Simulation summary

lithium hafnium phosphide Li<sub>5</sub>HfP<sub>3</sub> (C2/c) by PET-OMat-S (machine-learned potential) -> softest optical mode frequency at q = 0 (negative if unstable) 88.20 cm-1
lithium tantalum niobium oxide Li<sub>2</sub>TaNbO<sub>6</sub> (R-3) by LDA -> softest optical mode frequency at q = 0 (negative if unstable) -41.86 cm-1
Sn<sub>2</sub>Ge<sub>5</sub>Si<sub>5</sub> (P3m1) by GFN1-xTB (tight binding) -> softest optical mode frequency at q = 0 (negative if unstable) 27.10 cm-1
ordered Sn<sub>0.2</sub>Si<sub>0.8</sub>C (P3m1) by LDA -> softest optical mode frequency at q = 0 (negative if unstable) 110.9 cm-1
SnGeO4 (Cmmm) by LDA -> softest optical mode frequency at q = 0 (negative if unstable) 127.5 cm-1
ZrSiO<sub>4</sub> (F-43m) by PBEsol -> softest optical mode frequency at q = 0 (negative if unstable) 46.50 cm-1
ScBN2 (P3m1) by PBE (remark: doubtful) -> softest optical mode frequency at q = 0 (negative if unstable) 29.51 cm-1
In<sub>2</sub>GaNAs<sub>2</sub> (P3m1) by PET-MAD-S 1.6 (machine-learned potential) -> softest optical mode frequency at q = 0 (negative if unstable) 28.13 cm-1
A15 Ta3Si (Pm-3n) by PET-OMat-S (machine-learned potential) -> softest optical mode frequency at q = 0 (negative if unstable) 79.14 cm-1
AgAuI2 (P3m1) by PET-OMAD-S (machine-learned potential) -> softest optical mode frequency at q = 0 (negative if unstable) 16.94 cm-1
In<sub>2</sub>Ge<sub>2</sub>O<sub>7</sub> (Fd-3m), at 6 gigapascals by PBEsol -> softest optical mode frequency at q = 0 (negative if unstable) 68.77 cm-1, average electronic part of the relative permittivity 4.611, zero-frequency electronic refractive index (directional average) 2.147, linear birefringence (e-ray index minus o-ray index) 0.000
rutile MgF<sub>2</sub>, +1% biaxial strain in (001), no Poisson relaxation by PBEsol -> softest optical mode frequency at q = 0 (negative if unstable) 92.13 cm-1, average electronic part of the relative permittivity 1.994, zero-frequency electronic refractive index (directional average) 1.412, linear birefringence (e-ray index minus o-ray index) 0.011 [experimental value: unstrained MgF2 (P42/mnm): refractive index 1.38 (approximate), size of the birefringence 0.012 (single crystal, at 589.3 nm); unstrained MgF2 (rutile, P42/mnm): electronic permittivity 1.91]
yttrium scandium nitride YScN<sub>2</sub> (P4/mmm), uniaxial strain ∥ [110]: -0.8% by PET-MAD-S 1.6 (machine-learned potential) -> softest optical mode frequency at q = 0 (negative if unstable) -43.39 cm-1
SnGeSTe (R3m), ε<sub>biax</sub> = -2.4% in the (0001) plane by rev-vdW-DF2 -> softest optical mode frequency at q = 0 (negative if unstable) 61.77 cm-1
LaScSb<sub>2</sub>O<sub>6</sub> (R3m) by PBE -> softest optical mode frequency at q = 0 (negative if unstable) 34.69 cm-1, average electronic part of the relative permittivity 4.110, zero-frequency electronic refractive index (directional average) 2.027, linear birefringence (e-ray index minus o-ray index) -0.094
ordered Mg<sub>0.5</sub>Hg<sub>0.5</sub>S (P-4m2) by PET-OMat-S (machine-learned potential) -> softest optical mode frequency at q = 0 (negative if unstable) 54.02 cm-1
B2 RuAl, ε<sub>biax</sub> = -1.2% in the (001) plane by r²SCAN -> softest optical mode frequency at q = 0 (negative if unstable) 331.5 cm-1
SiC (Pmma) by PBE -> softest optical mode frequency at q = 0 (negative if unstable) 243.1 cm-1
ordered Sn<sub>0.5</sub>Ge<sub>0.5</sub>S (Pmn2<sub>1</sub>) by LDA -> softest optical mode frequency at q = 0 (negative if unstable) 52.57 cm-1
C, sheet, +2.4% biaxial strain in its plane by SevenNet-0 (machine-learned potential) -> softest optical mode frequency at q = 0 (negative if unstable) 850.2 cm-1
GaAlPSb (R3m) by MACE-MPA-0 (machine-learned potential) -> softest optical mode frequency at q = 0 (negative if unstable) 59.18 cm-1
CdZnSSe (P3m1), uniaxial strain ∥ [0001]: +1.2% by Stillinger-Weber (force field) -> softest optical mode frequency at q = 0 (negative if unstable) 93.32 cm-1
TiNbAl<sub>2</sub> intermetallic (R-3m) by PET-OMat-S (machine-learned potential) -> softest optical mode frequency at q = 0 (negative if unstable) 59.67 cm-1
zinc-blende SiGe (F-43m), +3.38% shear strain between [110] and [001] by PBEsol -> softest optical mode frequency at q = 0 (negative if unstable) 400.3 cm-1